Computed values

Calculations on tetragonal CaSe$_{2}$Zn [P$\bar{4}$m2] with r2SCAN+rVV10, without spin-orbit coupling, averaged at 300 K, over all directions yield an average hole effective mass of 1.76 m_0.

With BEEF-vdW, on RPBE's structures, we obtain for orthorhombic AlNZr$_{3}$(130) surface [Cmcm] a BEEF-vdW oxygen adsorption energy E$_{ads}$ of -3.03 eV.

Calculations on trigonal kalsilite (AlKO$_{4}$Si) with HSE yield a calculated E$_{g}$^dir of 6.40 eV.

With r2SCAN+rVV10, we obtain for monoclinic Cu$_{2}$Te$_{3}$Y(010) surface [C2/m] a surface energy of 0.4 J/m^2.

Calculations on eta-Al$_{2}$NNiTi$_{3}$(111) surface with RPBE yield an adsorption energy of atomic hydrogen at the GGA-RPBE level of -1.051 eV.

Calculations on orthorhombic NiGa$_{2}$O$_{4}$ (nickel gallium oxide) [Imma] with HSE yield a formation energy of -1.9 eV per atom.

Calculations on orthorhombic IrNiZr(100) surface [Imma] (nonmagnetic calculation) with r²SCAN yield an E$_{vac}$ − E$_{F}$ of 4.3 eV.

Calculations on monoclinic Al$_{10}$Ge$_{2}$O$_{19}$ [Pm] with HSE yield a calculated E$_{g}$^dir of 4.34 eV.

Calculations on Fe7Co24Sb [Pm-3m] with r²SCAN yield a largest local moment of 2.97 Bohr magnetons, a magnetisation μ$_{0M}$ of 1.99 T, an absolute spin polarisation at the Fermi level of 54 % and a min(E$_{non}$-FM) − E$_{FM}$ of 140 meV per magnetic atom.

With r²SCAN, we obtain for tetragonal Cd$_{2}$CuGaSe$_{4}$ [I$\bar{4}$2m] a K$_{0}$ of 59 GPa.

Calculations on tetragonal CuRh$_{2}$Zr [P4/mmm] with r²SCAN yield an average vacancy-set energy of 2.03 eV.

With r²SCAN, we obtain for tetragonal BaO$_{2}$Sr [P4/mmm] a crystallographic density D$_{x}$ of 5.51 g/cm3, an energy relative to competing phases of 52 meV/atom and a cohesion energy of 5.19 eV per atom.

Calculations on rhombohedral AgSn$_{3}$Te$_{4}$ [R$\bar{3}$m] with r2SCAN+rVV10 yield a shear modulus μ of 15 GPa and an elastic modulus of 41 GPa.

Calculations on tetragonal Ho$_{2}$SnTe(001) surface [I4$_{1}$/amd] with the study of adsorption in HSE06 (starting from r2SCAN's structures) yield a HSE06 ΔE$_{ads}$(H) of 0.22 eV.

With r²SCAN, we obtain for cubic Al$_{2}$Pd(211) surface [Fm$\bar{3}$m] an E$_{vac}$ − E$_{F}$ of 4.2 eV.

With r²SCAN, we obtain for monoclinic Ag$_{2}$CdS$_{3}$SiTe(010) surface [Cm] a surface energy of 0.4 J/m^2.